Computed values

NiSi in Pnma, antimony at an interstitial site (Sbᵢ); PBEsol on r2SCAN geometries (remark: not checked against measurements; it pushes an atom of Si off its site); solution energy of Sb relative to bulk Sb 4.58 eV
GaP (space group F-43m) doped with 3.9×10²⁰ cm⁻³ C occupying 1.56% of the P sublattice, periodic array of neutral dopants, at the undoped r2SCAN lattice, no spin-orbit coupling; LAK on r2SCAN geometries (remark: not checked against measurements); host-core-aligned shift of the valence band maximum (VBM) with doping 0.030 eV; unfolded spectral weight of the valence band maximum 99 %; VBM weight on C 1.5 %; host-core-aligned shift of the conduction band minimum (CBM) with doping 0.027 eV; retained spectral weight at the conduction band minimum (CBM) 99 %; proportion of the CBM wavefunction residing on C 0.2 %
amorphous oxide of In and Ga in the atomic ratio 1:2, In atom (neighbours O at 2.05, 2.11, 2.13, 2.25 and 2.26 Å; nearest metal Ga at 3.01 Å; 5.11 Å from the defect) at an O vacancy with one H 3.7 Å away (charge 0; as H on metal; the missing O was bonded to 3 Ga; the metals nearest to the vacant site are Ga at 1.8 Å, Ga at 1.9 Å, In at 2.7 Å, Ga at 2.9 Å and Ga at 3.8 Å); LAK on r2SCAN geometries (remark: a learned potential made the glass; this form is never the stable one in HSE06); site-projected s spin magnetisation (PAW sphere) 0.002 electrons; np↑ − np↓ within the atomic PAW sphere 0.001 electrons; d component of the site-projected spin magnetisation (PAW sphere) 0.000 electrons
o-HfO₂ in Pca2₁, substitutional lanthanum impurity at the hafnium site (La_Hf), charge +2, spin 3/2, about C1 symmetry, nucleus: La with 8 O at 2.28 to 2.95 Å, part of the defect, 4.67 Å from the atom with the most spin; r2SCAN on HSE06 geometries (remark: a lower, rearranged state exists; the ground state is unsure; the defect's images may have set the spin's place; the electron may be partly the host's own); atomic spin population (Voronoi partitioning) 0.046 electrons
a-InGaZnO (In:Ga:Zn = 1:4:1), O atom (bonded to 2 Ga and 2 Zn; 2.69 Å from the defect) at an O vacancy holding one H (charge -1; as H on metal; the missing O was bonded to 1 In, 1 Ga and 2 Zn; nearest metals Zn at 1.9 Å, Zn at 2.0 Å, Ga at 2.2 Å, In at 2.2 Å and Ga at 3.4 Å); DFT (r2SCAN) (remark: such values missed their lab check; a learned potential made the glass; metals trap two of the electrons, and in HSE06 such forms are almost never as stable as charge +1; includes a lasting rearrangement of the glass; the sign means little, as η is near 1); ¹⁷O C_Q 3.47 MHz; electric field gradient asymmetry parameter 0.93
Al₃Ni₂ in P3̄m1, diffusion of interstitial chlorine, at the highest saddle for diffusion within the (001) plane, Cl next to 1 Ni and 4 Al; DFT (r2SCAN); energy ħω of the lower of the two Cl modes transverse to the diffusion path (frozen lattice) 24 meV; vibrational quantum of Cl for the higher of two modes orthogonal to the reaction coordinate (rigid host) 30 meV
Al₂O₃/Si(001) interface, Al atom (bonded to 4 O at 1.77 to 1.87 Å and 1 P at 2.64 Å; bonded to the added P; 1.5 Å into the amorphous Al2O3 from the interface) at a Si dangling bond (backed by two Si and one O) with P in place of the Si (charge -2; 0.5 Å into the Si from the interface) in a stack; HSE06 ΔSCF (remark: atoms' shifts narrowly missed their lab check; one small model of the interface; includes a wider rearrangement of the stack; the defect has rebonded away from its first site; the frozen core made Al's shifts 12% off in test molecules); Al 2p core-level shift relative to the same atom in the defect-free structure -1.23 eV
Hf₀.₅Zr₀.₅O₂ on SiO₂ (both amorphous), Si atom (bonded to 3 O at 1.53 to 1.55 Å; 2.0 Å from the defect's centre; 3.5 Å into the amorphous SiO2 from the interface) at an O vacancy (charge +2; 3.1 Å into the amorphous SiO2 from the interface) in a stack; PBEsol ΔSCF on HSE06 geometries (remark: atoms' shifts narrowly missed their lab check; one small model of the interface; includes a wider rearrangement of the stack; a final state kept from drawing electrons into an empty level; the frozen core made Si's shifts 12% too large in test molecules); core-level shift (CLS) of Si 2p from its mean binding energy inside the pristine (defect-free) amorphous SiO₂ 2.01 eV; initial-state contribution to the Si 2p core-level shift relative to the mean line position inside defect-free amorphous SiO₂ 2.17 eV; Si 2p final-state shift, referenced to the mean peak position in the interior of the pristine amorphous SiO₂ -0.16 eV
dissociation of adsorbed H₂ into 2 H adatoms on Ir(111) with NH preadsorbed at 7.8 nm⁻², 1.03 nm² cell; harmonic transition-state theory on rev-vdW-DF2 (remark: this method missed its lab check on clean surfaces' barriers; the layer has a lower arrangement that the search missed; the barrier may be too high, as the path starts above the reactants' lowest state; counts from the reactant's rearranged layer; the top may be too high, as its layer is in a higher form than the reactant's; the saddle is mainly another motion than the bond's breaking); log10 of the reactive uptake coefficient at 300 °C, excluding site blocking by the layer -5.1
oxygen vacancy (V_O) in amorphous indium aluminum oxide with In:Al = 2:1, mean over sites; HSE06 + transition-state theory with r2SCAN prefactors (remark: a learned potential made the glass; not checked against measurements; leaves out hops that are too fast for the theory, which lowers the mean); lg(k/s⁻¹) of lowest-barrier vacancy hopping at 400 °C in charge state +2 8.6
Tl-doped 4H-SiC (P6₃mc, 3.0×10²¹ cm⁻³, 6.25% of Si sites substituted), periodic array of neutral dopants, site beside 4 C (hexagonal), at the undoped r2SCAN lattice, site symmetry 3m, no spin-orbit coupling; TASK on r2SCAN geometries (remark: not checked against measurements; another form is close in energy, and other methods may prefer it; its carriers are neither clearly free nor bound; the conduction band edge is ill-defined); shift on doping of the fourth-lowest level into which the conduction band edge splits (minority spin) 0.841 eV; spectral weight of the fourth-lowest level into which the conduction band edge splits (minority spin) 9 %
cyclo[C(CH₂CH₃)CH₂CH₂CH₂CH](ads) → cyclo[C(CH₂CH₃)CH₂CH₂CHCH](ads) + H(ads) over Al-terminated NiAl (100); harmonic transition-state theory on r2SCAN+rVV10//rev-vdW-DF2 (remark: the same calculation in rev-vdW-DF2 missed its lab check on barriers); decadic logarithm of the forward rate coefficient in s⁻¹ at 200 °C 4.9; decadic logarithm of the forward rate coefficient in s⁻¹ at 300 °C 6.4; decadic logarithm of the forward rate coefficient in s⁻¹ at 400 °C 7.4; log10 of the reverse rate constant in s⁻¹ at 300 °C, per site at unit coverages 2.2; log₁₀ of the surface reaction probability per collision from the gas phase at 300 °C 0.0